[DFT-PBEsol] tetragonal CaAgAsO₄(100) (I-4, #82), 11.1 Å thick: conduction band minimum below the vacuum level = 3.97 eV
[HSEsol+SOC] monoclinic Hf₂CoSn(010) (P2₁/m, #11), 5.4 Å thick (remark: doubtful: it includes the strain energy of another functional's geometry): surface energy per unit area = 1.94 J/m²
[rVV10] rhombohedral La₂PbSnO₆ (R3, #146), neutral missing Pb atom (v_Pb), 40-atom supercell: calculated widest band gap in the vicinity of the Fermi level = 1.423 eV, calculated energy gap between occupied and unoccupied states = 1.017 eV
[AM05] cubic YScAl₄ (F-43m, #216), Sc-site Zr (Zr_Sc), on 1 of 8 sublattice sites: density of electronic states g(E) within roughly 0.4 eV on either side of the Fermi level = 0.547 states/eV per atom
[DFT-r2SCAN] cubic Sc₃InS (Pm-3m, #221): unit-cell parameter a = 4.805 Å
[DFT-PBEsol] monoclinic Ca₂CrTaO₆ (C2/m, #12), neutral missing Cr atom (v_Cr), 40-atom supercell (remark: not the ground state): calculated widest band gap in the vicinity of the Fermi level = 0.632 eV, calculated energy gap between occupied and unoccupied states = 0.000 eV
[DFT-r2SCAN] trigonal CoAu₂CuSn₄(11-20) (P3m1, #156), 6.2 Å thick: surface energy per unit area = 0.96 J/m²
[DFT-PBEsol] orthorhombic Hf₂AlSi₂(100) (Immm, #71), 3.8 Å thick (remark: doubtful: the cells may differ in a second way, such as a distortion that only some of them made, so their differences needn't come from the stated change): vacuum work function = 4.45 eV
[r²SCAN+D3(BJ)] 2H-WS₂ (P6₃/mmc, #194): calculated band-gap energy = 1.12 eV [experiment: band gap = 1.32 eV (indirect, bulk)]
[WC] CoCu3Al6 (P3m1), Zn substituting for Al (site 6 of 6), 1 in 18 (remark: doubtful: it includes the strain energy of another functional's geometry): energy of substitution = -0.05 eV
[DFT-PBEsol] tetragonal Sr₅Bi₂O₂ (P4/mmm, #123), O-site S (S_O), on 1 of 8 sublattice sites: energy of substitution = 1.85 eV
[DFT-r2SCAN] triclinic BaCuBiTe₃ (P-1, #2), neutral Cu-on-Bi antisite defect (Cu_Bi), pure-element reservoirs, 36-atom supercell: formation energy = 1.33 eV